With r²SCAN+rVV10, we obtain for praseodymium-doped Hf0.5Zr0.5O2 in the polar Pca2_1 phase, Pr on 12.5% of cation sites with compensating V_O on 3.12% of O sites (cell and ions relaxed to zero stress, single Hf14Zr14Pr4O62 SQS cell) (remark: not checked against measurements) an average high-frequency dielectric constant ε_∞ of 4.78.
With DFT-r2SCAN, we obtain for an In atom (bonded to 5 O; to 6 O without the defect; 2.55 Å from the defect) at an O vacancy holding one H (charge +1; as H on metal; the missing O was bonded to 2 In and 2 Ga; nearest metals Ga at 1.9 Å, In at 2.3 Å, Ga at 2.4 Å, In at 2.5 Å and Ga at 3.4 Å) in a-InGaO (In:Ga = 3:1) (remark: such values missed their lab check, which had only other elements; a learned potential made the glass; the structure isn't a minimum in HSE06; includes a lasting rearrangement of the glass) a ¹¹⁵In quadrupolar coupling constant C_Q of -241 MHz and an asymmetry parameter η of the electric field gradient tensor of 0.77.
With HSE06 (partly with r²SCAN force constants) + T-matrix and Boltzmann transport, we obtain for iron replacing zinc (FeZn) in IGZO (R3m) (ordered approximant, q = +1 defect with 5 unpaired e⁻, 1E20 defects/cc, free-carrier scattering not included) (remark: the same calculation in r2SCAN missed its lab check on dopants that give free carriers; the defect's scattering is probably a little low; leaves out scattering by the defect's spin or reorientation; the real, disordered material conducts heat much less well) an average phonon-defect scattering rate at 0.5 THz of 0.0023 ns⁻¹, an average phonon-defect scattering rate at 1.5 THz of 0.40 ns⁻¹ and an average phonon-defect scattering rate at 2 THz of 1.5 ns⁻¹.
Calculations on an ordered monolayer of the amine C10H6F17N (R-NH2 → RNH2*, R = 1H,1H,2H,2H-perfluorodecyl) on unfunctionalized NiAl(110) (3.46 × 10¹⁴ molecules/cm², 2 per cell) with optB88-vdW on rev-vdW-DF2 geometries (remark: not checked against measurements) yield a reaction energy per molecule relative to the uncoated surface and gas-phase molecules (negative = favorable) of -2.01 eV.
Calculations on vanadium-doped SiGe (F-43m) with a dopant concentration of 7.3×10²⁰ atoms/cm³ (3.12% of the silicon replaced) (ordered alloy, neutral dopants in a periodic supercell, undoped r2SCAN lattice parameters, without SOC) with DFT-r2SCAN (remark: the same calculation in HSE06 missed its lab check) yield a calculated change in E_g with doping (host-like valence edge to host-like conduction edge) of 0.117 eV.
With r²SCAN with HSE06 band edges, we obtain for Ir on Zn's site in MgZnO2 (Pmc21) (an ordered alloy) (remark: spin-orbit coupling matters here, and is left out; less sure for a partly filled d or f shell; an unsure finite-size correction; the host's gap may be too narrow) a triple donor level (2+/3+) above E_v of 0.63 eV and a triple donor level (2+/3+) below E_c of 3.23 eV.
Calculations on the gas-phase ion-pair formation e⁻ + AsPhCl2 → AsPhCl⁺ + Cl⁻ + e⁻ with CCSD(T)//ωB97X-D3(BJ) (remark: not checked against measurements) yield a 0 K thermochemical threshold energy of 7.20 eV.
With HSE06 on r²SCAN+rVV10 geometries, we obtain for layered hexagonal (held flat) GaN with Be on 4.17% of the cation sites and Ti on 4.17% of the cation sites (stress-free, one quasi-random Ga44Be2Ti2N48 cell) (remark: not checked against measurements) an E_VBM − E_VBM(wurtzite), aligned at the anions of 0.53 eV and a CBM relative to wurtzite CBM (aligned at the anions) of -0.04 eV.
With DFT-r2SCAN, we obtain for a pair made of an oxygen self-interstitial and silicon replacing hafnium (O_i–Si_Hf) in hafnium dioxide (Pca21) (charge +2, at a 3-fold site of O, C1 symmetry, local vibrational mode: the 4th highest of 4, mainly a stretch of O-O) a mode kinetic energy fraction on O at 1.49 Å from the defect's O of 0.48, a share of the mode's kinetic energy on the defect's O with the longer distance to its nearest O of 0.41 and a fractional contribution to the kinetic energy of the mode from one oxygen atom located 1.66 Å from the defect silicon of 0.05.
With RPBE//rev-vdW-DF2, we obtain for the reaction Ru(Me-amd)2(CO)2* → Ru(CH3NC(CH3)NCH2)(Me-amd)(CO)2* + H* on Ru(0001) precovered with 10.1 H per nm² (1.59 nm² cell, Me-amd: N,N'-dimethylacetamidinate) (remark: a stray imaginary mode, so a lower structure may lie near; the search may have missed a lower arrangement of the layer; the clean surface was searched harder than the layer) a difference in gas-referenced transition-state energy between the covered and clean surfaces (covered − clean) of 1.47 eV.
Calculations on C2 on Al/Co-terminated CoAl(110) with 14.3 preadsorbed Al atoms/nm² (0.91 nm² of surface per periodic cell) with RPBE//rev-vdW-DF2 (remark: the same calculation in rev-vdW-DF2 missed its lab check on clean surfaces; an adsorbed state may be short-lived) yield a formation energy w.r.t. CH4(g) + H2(g) of 4.35 eV.
Calculations on the recoil ejection of SO3 from the surface of monolayer of MoS2, then modified (S replaced by 2 O: 5.7 per nm²) (kick along the outward normal to the group SO3 as a whole with ligands that it shared with its neighbours, which has 1 S-O and 1 O-Mo bonds to the surface and whose S lies 0.71 Å below the highest atom, 1.40 nm² cell at 0 K, one trajectory after a recoil of 2.007 eV) with r²SCAN molecular dynamics (remark: may be off, as the trajectory didn't conserve energy well) yield a magnetic moment enclosed by the atom-centred spheres of the SO3 at a simulation time of 29.04 fs of 0.00 μ_B, a magnetic moment enclosed by the atom-centred spheres of the SO3 at a simulation time of 74.04 fs of 0.00 μ_B, a magnetic moment enclosed by the atom-centred spheres of the SO3 at a simulation time of 122.04 fs of 0.00 μ_B, a magnetic moment enclosed by the atom-centred spheres of the SO3 at a simulation time of 179.04 fs of 0.00 μ_B and a magnetic moment enclosed by the atom-centred spheres of the SO3 at a simulation time of 236.04 fs of 0.00 μ_B.
Calculations on Pt migration by the interstitial mechanism in V2N (P-31m) with DFT-r2SCAN yield a Q_B(Pt, TS) from Bader charge analysis of -1.09 e, a Pt magnetic moment at the saddle point of 0 μ_B, a saddle-point relaxation volume of 17.5 Å^3, a minimum Pt-V distance at the transition state of 2.21 Å and a minimum Pt-N distance at the transition state of 2.55 Å.
Calculations on an O atom (neighbours In at 2.15 Å (which has 6 O), In at 2.15 Å (6 O), In at 2.18 Å (5 O), In at 2.19 Å (5 O); 2.98 Å from the defect) at an O vacancy holding one H (charge +1; as H on metal; the missing O was bonded to 2 In and 2 Zn; nearest metals Zn at 2.0 Å, In at 2.3 Å, In at 2.3 Å, Zn at 3.0 Å and Zn at 3.1 Å) in amorphous In-Ga-Zn oxide (In:Ga:Zn = 2:1:3) with HSE06 ΔSCF on r²SCAN geometries (remark: not checked against measurements; a learned potential made the glass; without the cell's charged background, about 0.2 eV higher per unit of positive charge) yield a ΔBE(O 1s) relative to the O mean in the defect-free film of 0.44 eV.
With BEEF-vdW on rev-vdW-DF2 geometries, we obtain for an ordered monolayer of the phosphonic acid C18H39O3P (R-PO(OH)2 → RPO3H* + H*, R = octadecyl, H* on a surface anion) on clean β-Ga2O3 (010) surface (4.37 × 10¹⁴ molecules/cm², 3 per cell) (remark: this kind of calculation missed its lab check; such changes were mostly too negative; protons moved, so the layer isn't quite the equation's product) a work function shift relative to the uncoated surface, from the vacuum potential step in the absence of band bending of -1.04 eV.
Calculations on an H atom (neighbours In at 1.75 Å (which has 4 O), In at 2.37 Å (4 O); nearest O at 2.58 and 2.71 Å) at an O vacancy with one H 2.1 Å away (charge -1; as H on metal; the missing O was bonded to 3 In; the metals nearest to the vacant site are In at 1.7 Å, In at 1.8 Å, In at 2.2 Å, In at 3.6 Å and In at 3.9 Å) in a-InZnO (In:Zn = 5:1) with HSE06 on r²SCAN geometries (remark: such values missed their lab check, which had only other elements; a learned potential made the glass; the structure isn't a minimum in HSE06; metals trap two of the electrons, and in HSE06 such forms are almost never as stable as charge +1) yield a ²H QCC (C_Q) of 0.050 MHz and an asymmetry parameter η of the electric field gradient tensor of 0.29.
Calculations on a pair made of fluorine replacing oxygen and aluminum replacing germanium (FO–AlGe) in quartz-type germanium oxide (charge +1, spin 1/2, about C1 symmetry, nucleus: Ge with 4 O at 1.72 to 1.84 Å, 1.84 Å from the atom with the most spin) with DFT-HSE06 (remark: HSE06, which gave the structure, may spread the hole too far) yield an e²qQ/h of ⁷³Ge of -53.4 MHz, a η_Q of 0.19, a net spin within the atom's Voronoi cell of -0.009 electrons, a spin-up minus spin-down s occupation in the atom's PAW sphere of -0.004 electrons, a net p-electron spin within the atom's projector augmented-wave sphere of -0.012 electrons and a N_d↑ − N_d↓ in the atom's PAW sphere of 0.002 electrons.
Calculations on the bimolecular gas-phase insertion step GeH2 + ScBr3 → Sc(GeH2Br)Br2 with ωB97X-D3(BJ) yield a first reactant's reacting Sc–Br bond length of 2.41 Å, a first-reactant Mayer bond order for the Sc–Br bond that undergoes reaction of 1.12 and a Hirshfeld charge q_Sc in reactant 1 of 0.59 e.
With RPBE//rev-vdW-DF2, we obtain for MoI4(a) → MoI3(a) + I(a) on Si-terminated Mo3Si(110) predosed to a coverage of 7.4 Cl atoms/nm² (1.35 nm² of surface per periodic cell) (remark: the layer rearranges into a higher form than its reference, and a lower one may exist; the reactant is unbound in this method, so this means little) a forward activation barrier from the adsorbed reactant of 0.29 eV.
With DFT-r2SCAN, we obtain for an O atom (bonded to 2 In and 2 Zn; 3.25 Å from the defect) at interstitial H (charge -1; as a hydroxyl; nearest metals In at 2.6 Å, Zn at 2.6 Å, In at 2.6 Å, In at 2.9 Å and Zn at 2.9 Å) in a-InZnO (In:Zn = 1:1) (remark: such values missed their lab check; a learned potential made the glass; metals trap two of the electrons, and in HSE06 such forms are almost never as stable as charge +1; includes a lasting rearrangement of the glass) a ¹⁷O QCC (C_Q) of -2.75 MHz and an asymmetry parameter η of the electric field gradient tensor of 0.60.
Calculations on CC(O)O_ads on iridium (100) with rev-vdW-DF2 (remark: this method missed its lab check) yield a formation energy w.r.t. CH4(g) + H2O(g) + H2(g) of 3.07 eV.
Calculations on an O atom (bonded to 3 Ga; to 1 In and 2 Ga without the defect; 3.17 Å from the defect) at an O vacancy (charge 0; the missing O was bonded to 3 Ga; nearest metals Ga at 1.4 Å, Ga at 1.6 Å, Ga at 2.3 Å, In at 3.2 Å and In at 3.7 Å) in a-InGaO (In:Ga = 1:2) with HSE06 on r²SCAN geometries (remark: such values missed their lab check; a learned potential made the glass; includes a lasting rearrangement of the glass) yield a ¹⁷O QCC (C_Q) of 4.79 MHz.
With rev-vdW-DF2, we obtain for the band of the bend of CH bonded to two C and two Ta (mixed with the skeletal bend at CH bonded to two C and two Ta; the 9th highest in wavenumber of 9 such; one mode per cell) at the reacting site after the step RuCp2 → Ru(C5H5)* + C5H5* on Ta(110) (clean) (cell covering 1.2 square nanometres) (remark: such values missed their lab check in r2SCAN+rVV10; the product may have lower forms) a wave number (harmonic) of 701 cm^-1.
Calculations on the aqueous cleavage of the Ga-O bond of GaCl2(H2O)-OGa(OH)2(H2O) (a cluster model of Ga2O3) by H2O2 (keeping its O-O bond) (3 further explicit waters, etchant at 1 mol/L, a path on which the metal first binds the new group) with PBE0-D3(BJ)/SMD//B3LYP-D4 (remark: this method missed its lab check; includes the metal's uptake of water; the metal may hold too few waters; forms with a further bridge, which can be much lower, were left out) yield a free energy of the pre-reaction complex with respect to the isolated reactants at 25 °C of -11.3 kJ/mol, a free energy of TS1 (Ga–O formation with H transfer) relative to the isolated reactants at 25 °C of 28.9 kJ/mol, a G_rel of the intermediate after coordination of a new non-water ligand to the metal and before bond cleavage (25 °C, reference: separated reactants) of -9.4 kJ/mol, a G(TS2) − G(separated reactants) for the Ga–O bond-breaking step at 25 °C of 36.5 kJ/mol and a relative Gibbs energy of the post-reaction complex (25 °C, separated reactants as zero) of 11.6 kJ/mol.